Relaxed structures from a DFT study of Sn on In's site at the In core of the 30° Shockley partial in InP (F-43m)

They can include metastable forms and reference structures, such as a clean host or a free molecule. Learned potentials proposed many of the starting structures, and made any amorphous part.

The defect in the perfect supercell (In287P288Sn, charge -1), relaxed in r2SCAN:
576
Lattice="21.7031 -20.4618 0 21.7031 20.4618 0 0 0 16.707" pbc="T T T"
P 21.703 -17.903 0
In 24.115 -17.051 0
P 16.879 -14.493 0
P 24.114 -14.493 0
In 19.291 -13.64 0
In 26.525 -13.642 0.001
P 12.057 -11.083 0
P 19.291 -11.083 0
P 26.525 -11.083 0.001
In 14.468 -10.23 0
In 21.701 -10.23 0
In 28.935 -10.234 0.004
P 14.468 -7.673 0
P 21.702 -7.673 0
In 9.646 -6.821 0.001
In 16.879 -6.821 0
In 24.112 -6.82 0.001
In 31.341 -6.806 0.028
P 9.645 -4.263 0
P 16.879 -4.263 0
P 24.112 -4.262 0.001
P 31.34 -4.257 0.002
P 38.587 -4.257 0.007
In 4.824 -3.41 0
In 12.057 -3.412 0
In 19.29 -3.41 0.001
In 26.52 -3.407 0.002
In 33.744 -3.408 0.028
P 4.822 -0.853 0
P 12.057 -0.854 0.001
P 19.29 -0.853 0.001
P 26.523 -0.851 0.001
P 40.995 -0.85 0.001
In 0.003 0.002 0.001
In 7.234 -0.001 0
In 14.468 -0.003 0.001
In 21.701 0 0.001
In 28.932 0.004 0.002
In 36.173 0.003 0.004
P 7.233 2.557 0
P 14.469 2.556 0.001
P 21.703 2.558 0.001
P 28.936 2.56 0.001
P 36.171 2.558 0.001
In 9.644 3.406 0.001
In 16.88 3.407 0.002
In 24.113 3.41 0.001
In 31.347 3.412 0.001
In 38.583 3.412 0.001
P 9.643 5.966 0.001
P 16.881 5.967 0.003
P 24.115 5.968 0.001
P 31.348 5.969 0
In 12.055 6.807 0.003
In 19.294 6.816 0.001
In 26.526 6.821 0.001
In 33.76 6.822 0.001
P 12.053 9.371 0.007
P 19.294 9.376 0.002
P 26.526 9.378 0.001
In 21.707 10.229 0.001
In 28.938 10.231 0.001
P 21.704 12.787 0.003
P 28.937 12.789 0.001
In 24.117 13.641 0.001
P 24.115 16.199 0.001
In 19.303 17.058 0.003
In 20.498 -17.05 2.089
P 20.496 -14.493 2.089
P 27.729 -14.495 2.089
In 15.674 -13.64 2.089
In 22.908 -13.641 2.089
P 15.674 -11.083 2.089
P 22.907 -11.083 2.089
P 30.139 -11.087 2.091
In 10.851 -10.231 2.089
In 18.085 -10.23 2.089
In 25.318 -10.231 2.089
P 10.851 -7.673 2.089
P 18.085 -7.673 2.089
P 25.321 -7.673 2.088
P 32.55 -7.679 2.097
In 13.262 -6.821 2.089
In 20.496 -6.821 2.089
In 27.731 -6.82 2.088
In 34.945 -6.806 2.109
P 6.028 -4.263 2.089
P 13.262 -4.263 2.089
P 20.496 -4.263 2.089
P 27.728 -4.263 2.089
P 34.969 -4.257 2.097
In 8.44 -3.411 2.089
In 15.674 -3.411 2.089
In 22.906 -3.409 2.09
In 30.134 -3.404 2.097
In 37.382 -3.401 2.098
P 1.206 -0.852 2.089
P 8.439 -0.853 2.089
P 15.674 -0.853 2.089
P 22.907 -0.852 2.09
P 30.142 -0.85 2.089
P 37.379 -0.848 2.091
In 3.618 0 2.089
In 10.851 -0.002 2.089
In 18.085 -0.001 2.09
In 25.317 0.002 2.09
In 32.553 0 2.089
In 39.792 0.005 2.091
P 3.616 2.558 2.089
P 10.851 2.556 2.089
P 18.085 2.557 2.09
P 25.319 2.559 2.09
P 32.555 2.557 2.088
P 39.789 2.56 2.089
In 6.028 3.408 2.089
In 13.263 3.406 2.09
In 20.497 3.409 2.09
In 27.73 3.412 2.09
In 34.965 3.413 2.089
P 13.263 5.966 2.091
P 20.498 5.968 2.09
P 27.731 5.969 2.089
P 34.965 5.969 2.089
In 8.437 6.815 2.091
In 15.673 6.82 2.089
In 22.91 6.82 2.09
In 30.143 6.821 2.089
P 15.673 9.385 2.088
P 22.909 9.378 2.09
P 30.143 9.379 2.089
In 10.845 10.222 2.098
In 18.089 10.228 2.089
In 25.321 10.231 2.089
P 18.079 12.788 2.089
P 25.32 12.788 2.09
In 20.497 13.642 2.089
In 27.732 13.641 2.089
P 20.498 16.199 2.091
In 22.912 17.052 2.09
P 21.703 -17.903 4.177
In 24.114 -17.052 4.177
P 16.88 -14.492 4.177
P 24.113 -14.494 4.177
In 19.291 -13.64 4.177
In 26.523 -13.643 4.178
P 12.057 -11.083 4.177
P 19.291 -11.083 4.177
P 26.523 -11.085 4.178
In 14.468 -10.23 4.177
In 21.701 -10.23 4.177
In 28.932 -10.233 4.18
P 14.468 -7.673 4.177
P 21.703 -7.673 4.177
P 28.934 -7.675 4.178
In 9.645 -6.821 4.177
In 16.879 -6.821 4.177
In 24.113 -6.821 4.177
In 31.34 -6.819 4.187
P 9.645 -4.263 4.177
P 16.879 -4.263 4.177
P 24.112 -4.263 4.178
P 31.347 -4.262 4.179
P 38.585 -4.261 4.18
In 4.824 -3.411 4.178
In 12.057 -3.412 4.177
In 19.29 -3.41 4.178
In 26.521 -3.409 4.178
In 33.755 -3.404 4.187
P 4.823 -0.853 4.177
P 12.057 -0.854 4.177
P 19.29 -0.852 4.178
P 26.525 -0.852 4.178
P 40.996 -0.85 4.178
P 33.76 -0.849 4.178
In 0.002 0.002 4.178
In 7.234 -0.002 4.177
In 14.468 -0.002 4.178
In 21.701 0 4.178
In 28.934 0.003 4.178
In 36.172 0.005 4.18
P 7.233 2.556 4.177
P 14.469 2.557 4.178
P 21.702 2.558 4.178
P 28.937 2.559 4.178
P 36.172 2.56 4.178
In 9.645 3.406 4.178
In 16.879 3.41 4.178
In 24.113 3.411 4.178
In 31.348 3.411 4.177
In 38.584 3.413 4.178
P 9.644 5.965 4.178
P 16.879 5.971 4.177
P 24.114 5.968 4.178
P 31.349 5.968 4.177
In 12.055 6.814 4.18
In 19.292 6.82 4.178
In 26.526 6.821 4.178
In 33.76 6.822 4.177
P 12.056 9.375 4.18
P 19.291 9.379 4.178
P 26.526 9.379 4.178
In 14.465 10.228 4.18
In 21.704 10.231 4.178
In 28.938 10.231 4.178
P 14.47 12.787 4.173
P 21.7 12.789 4.177
P 28.937 12.788 4.178
In 16.881 13.645 4.181
In 24.114 13.641 4.178
P 24.115 16.199 4.178
In 19.295 17.056 4.179
In 20.498 -17.05 6.266
P 20.496 -14.493 6.266
P 27.73 -14.495 6.266
In 15.674 -13.64 6.266
In 22.908 -13.641 6.266
P 15.674 -11.083 6.266
P 22.907 -11.083 6.266
P 30.141 -11.086 6.266
In 10.851 -10.231 6.266
In 18.085 -10.23 6.265
In 25.317 -10.232 6.266
P 10.851 -7.673 6.266
P 18.085 -7.673 6.265
P 25.318 -7.674 6.266
P 32.555 -7.676 6.267
In 13.262 -6.821 6.266
In 20.496 -6.821 6.266
In 27.726 -6.821 6.266
In 34.964 -6.82 6.266
P 6.029 -4.264 6.266
P 13.263 -4.263 6.266
P 20.496 -4.263 6.266
P 27.729 -4.263 6.266
P 34.968 -4.263 6.267
In 8.44 -3.412 6.266
In 15.674 -3.411 6.266
In 22.906 -3.41 6.266
In 30.138 -3.407 6.266
In 37.379 -3.405 6.267
P 1.206 -0.852 6.266
P 8.44 -0.854 6.266
P 15.674 -0.853 6.266
P 22.907 -0.853 6.266
P 30.142 -0.851 6.266
P 37.379 -0.85 6.266
In 3.618 0 6.266
In 10.851 -0.003 6.266
In 18.085 0 6.266
In 25.317 0.001 6.266
In 32.553 0.004 6.267
In 39.791 0.004 6.266
P 3.616 2.557 6.266
P 10.851 2.556 6.266
P 18.085 2.559 6.266
P 25.319 2.558 6.266
P 32.554 2.56 6.266
P 39.789 2.56 6.266
In 6.027 3.408 6.266
In 13.262 3.406 6.266
In 20.496 3.41 6.266
In 27.73 3.412 6.266
In 34.965 3.413 6.266
P 13.263 5.966 6.266
P 20.497 5.969 6.266
P 27.731 5.969 6.266
P 34.965 5.97 6.266
In 8.437 6.817 6.266
In 15.673 6.819 6.267
In 22.909 6.821 6.266
In 30.143 6.821 6.266
P 15.673 9.379 6.266
P 22.908 9.379 6.266
P 30.143 9.378 6.266
In 10.846 10.227 6.267
In 18.086 10.231 6.267
In 25.32 10.231 6.266
P 18.085 12.789 6.267
P 25.319 12.789 6.266
In 20.498 13.642 6.266
In 27.731 13.641 6.266
P 20.498 16.2 6.266
In 22.911 17.053 6.266
In 31.341 -6.819 8.348
In 33.756 -3.404 8.347
P 21.703 -17.903 8.354
In 24.114 -17.052 8.354
P 16.879 -14.492 8.354
P 24.113 -14.494 8.354
In 19.291 -13.64 8.354
In 26.524 -13.643 8.354
P 12.057 -11.083 8.354
P 19.29 -11.083 8.354
P 26.523 -11.085 8.354
In 14.468 -10.23 8.354
In 21.701 -10.23 8.354
In 28.933 -10.233 8.353
P 14.468 -7.673 8.354
P 21.702 -7.673 8.354
P 28.935 -7.675 8.354
In 9.646 -6.821 8.354
In 16.879 -6.821 8.354
In 24.113 -6.821 8.355
P 9.646 -4.263 8.354
P 16.879 -4.263 8.354
P 24.112 -4.263 8.355
P 31.347 -4.262 8.354
P 38.586 -4.261 8.352
In 4.824 -3.411 8.354
In 12.057 -3.412 8.354
In 19.29 -3.41 8.354
In 26.521 -3.409 8.354
P 4.822 -0.853 8.354
P 12.057 -0.854 8.354
P 19.291 -0.853 8.354
P 26.524 -0.852 8.354
P 40.996 -0.851 8.354
P 33.761 -0.85 8.355
In 0.002 0.002 8.354
In 7.234 -0.002 8.354
In 14.468 -0.002 8.354
In 21.701 0 8.354
In 28.934 0.003 8.354
In 36.172 0.005 8.353
P 7.233 2.556 8.354
P 14.469 2.556 8.354
P 21.703 2.558 8.354
P 28.937 2.559 8.354
P 36.172 2.56 8.354
In 9.645 3.407 8.354
In 16.879 3.411 8.355
In 24.113 3.411 8.354
In 31.348 3.411 8.356
In 38.584 3.413 8.354
P 9.644 5.966 8.354
P 16.879 5.97 8.356
P 24.114 5.968 8.354
P 31.349 5.968 8.354
In 12.055 6.815 8.354
In 19.291 6.82 8.355
In 26.526 6.821 8.354
In 33.76 6.822 8.354
P 12.056 9.375 8.353
P 19.29 9.379 8.355
P 26.526 9.379 8.354
In 14.466 10.228 8.353
In 21.703 10.231 8.354
In 28.938 10.231 8.354
P 14.471 12.787 8.359
P 21.7 12.789 8.356
P 28.937 12.788 8.354
In 16.882 13.645 8.354
In 24.113 13.641 8.355
P 24.115 16.199 8.354
In 19.296 17.055 8.353
In 20.498 -17.05 10.442
P 20.496 -14.493 10.442
P 27.73 -14.495 10.442
In 15.674 -13.64 10.442
In 22.908 -13.641 10.442
P 15.674 -11.083 10.442
P 22.907 -11.083 10.443
P 30.14 -11.087 10.441
In 10.851 -10.231 10.442
In 18.085 -10.23 10.442
In 25.318 -10.231 10.443
P 10.851 -7.673 10.442
P 18.085 -7.673 10.442
P 25.321 -7.673 10.444
P 32.551 -7.679 10.438
In 13.262 -6.821 10.442
In 20.496 -6.82 10.443
In 27.731 -6.82 10.444
In 34.947 -6.807 10.424
P 6.029 -4.263 10.442
P 13.262 -4.263 10.442
P 20.496 -4.263 10.443
P 27.728 -4.263 10.444
P 34.97 -4.257 10.438
In 8.44 -3.411 10.442
In 15.673 -3.411 10.442
In 22.906 -3.41 10.443
In 30.134 -3.405 10.436
In 37.383 -3.402 10.435
P 1.206 -0.852 10.442
P 8.44 -0.853 10.442
P 15.674 -0.853 10.442
P 22.907 -0.852 10.443
P 30.142 -0.85 10.444
P 37.379 -0.849 10.441
In 3.618 0 10.442
In 10.851 -0.002 10.442
In 18.085 -0.001 10.442
In 25.317 0.001 10.442
In 32.554 0 10.444
In 39.792 0.004 10.441
P 3.616 2.558 10.442
P 10.851 2.556 10.442
P 18.085 2.557 10.442
P 25.319 2.558 10.443
P 32.555 2.557 10.445
P 39.789 2.56 10.442
In 6.028 3.408 10.442
In 13.262 3.406 10.442
In 20.497 3.409 10.442
In 27.73 3.412 10.442
In 34.965 3.413 10.443
P 13.263 5.966 10.441
P 20.498 5.968 10.442
P 27.731 5.969 10.442
P 34.965 5.969 10.443
In 8.437 6.816 10.441
In 15.673 6.82 10.444
In 22.909 6.82 10.442
In 30.143 6.822 10.442
P 15.673 9.385 10.444
P 22.909 9.378 10.442
P 30.143 9.379 10.442
In 10.845 10.222 10.435
In 18.089 10.229 10.444
In 25.321 10.231 10.442
P 18.079 12.787 10.445
P 25.32 12.788 10.442
In 20.497 13.642 10.444
In 27.732 13.641 10.442
P 20.499 16.199 10.441
In 22.912 17.052 10.442
P 21.702 -17.903 12.531
In 24.114 -17.051 12.531
P 16.879 -14.493 12.531
P 24.113 -14.493 12.531
In 19.291 -13.64 12.531
In 26.524 -13.642 12.531
P 12.057 -11.083 12.531
P 19.291 -11.083 12.531
P 26.525 -11.083 12.531
In 14.468 -10.23 12.531
In 21.702 -10.231 12.531
In 28.935 -10.234 12.528
P 14.468 -7.673 12.531
P 21.702 -7.673 12.531
P 28.941 -7.675 12.537
In 9.646 -6.821 12.531
In 16.879 -6.821 12.53
In 24.112 -6.82 12.531
In 31.342 -6.808 12.508
P 9.645 -4.263 12.531
P 16.879 -4.263 12.531
P 24.112 -4.263 12.531
P 31.341 -4.257 12.532
P 38.588 -4.257 12.525
In 4.825 -3.41 12.53
In 12.057 -3.412 12.531
In 19.29 -3.41 12.531
In 26.52 -3.407 12.53
In 33.745 -3.408 12.508
P 4.823 -0.853 12.531
P 12.057 -0.854 12.531
P 19.29 -0.853 12.531
P 26.523 -0.851 12.531
P 33.763 -0.855 12.537
P 40.994 -0.85 12.531
In 0.002 0.002 12.53
In 7.234 -0.002 12.531
In 14.468 -0.003 12.531
In 21.701 0 12.531
In 28.932 0.004 12.53
In 36.173 0.003 12.528
P 7.233 2.557 12.531
P 14.469 2.556 12.531
P 21.702 2.558 12.531
P 28.936 2.56 12.531
P 36.171 2.558 12.531
In 9.645 3.406 12.531
In 16.88 3.407 12.531
In 24.113 3.411 12.531
In 31.347 3.412 12.531
In 38.583 3.412 12.531
P 9.643 5.966 12.531
P 16.881 5.967 12.53
P 24.114 5.968 12.531
P 31.348 5.969 12.531
In 12.055 6.806 12.53
In 19.294 6.817 12.531
In 26.526 6.821 12.531
In 33.76 6.822 12.531
P 12.053 9.371 12.525
P 19.295 9.376 12.53
P 26.526 9.379 12.53
In 14.464 10.2 12.539
In 21.707 10.23 12.531
In 28.938 10.231 12.53
P 14.466 12.79 12.536
P 21.704 12.788 12.53
P 28.937 12.789 12.531
In 24.118 13.641 12.53
In 16.907 13.655 12.54
P 24.115 16.199 12.53
In 19.303 17.058 12.529
In 20.496 -17.051 14.619
P 20.496 -14.494 14.619
P 27.732 -14.492 14.619
In 15.674 -13.64 14.619
In 22.907 -13.641 14.619
P 15.673 -11.083 14.619
P 22.908 -11.083 14.619
P 30.144 -11.077 14.62
In 10.851 -10.23 14.619
In 18.085 -10.23 14.619
In 25.318 -10.231 14.62
P 10.851 -7.673 14.619
P 18.085 -7.673 14.619
P 25.32 -7.673 14.62
P 32.562 -7.671 14.622
In 13.262 -6.821 14.619
In 20.495 -6.82 14.619
In 27.727 -6.817 14.62
Sn 34.966 -6.82 14.618
P 6.029 -4.263 14.619
P 13.262 -4.263 14.619
P 20.495 -4.263 14.619
P 27.727 -4.261 14.62
P 34.966 -4.27 14.621
In 8.441 -3.412 14.619
In 15.674 -3.411 14.619
In 22.905 -3.409 14.62
In 30.131 -3.402 14.62
In 37.407 -3.407 14.62
P 1.206 -0.852 14.619
P 8.44 -0.853 14.619
P 15.674 -0.853 14.619
P 22.907 -0.852 14.62
P 37.371 -0.855 14.62
P 30.139 -0.848 14.62
In 3.619 0.001 14.619
In 10.851 -0.003 14.619
In 18.085 -0.001 14.619
In 25.317 0.002 14.62
In 32.549 0.003 14.62
In 39.789 0 14.62
P 3.617 2.559 14.619
P 10.851 2.556 14.619
P 18.085 2.557 14.62
P 25.319 2.559 14.62
P 32.554 2.558 14.62
P 39.787 2.557 14.619
In 6.028 3.411 14.619
In 13.262 3.404 14.619
In 20.497 3.408 14.62
In 27.73 3.412 14.62
In 34.965 3.412 14.619
P 13.263 5.965 14.62
P 20.498 5.967 14.62
P 27.731 5.969 14.619
P 34.965 5.968 14.619
In 8.44 6.82 14.619
In 15.677 6.807 14.62
In 22.91 6.819 14.62
In 30.143 6.822 14.619
P 15.682 9.372 14.62
P 22.91 9.378 14.619
P 30.143 9.379 14.619
In 10.859 10.202 14.62
In 18.096 10.223 14.62
In 25.322 10.231 14.619
P 18.094 12.783 14.621
P 25.32 12.788 14.619
In 20.51 13.643 14.62
In 27.733 13.641 14.619
P 20.499 16.2 14.62
In 22.913 17.053 14.619
P 28.941 -7.675 16.703
P 33.763 -0.856 16.703
In 14.464 10.202 16.7
P 14.463 12.791 16.701
In 16.905 13.655 16.702
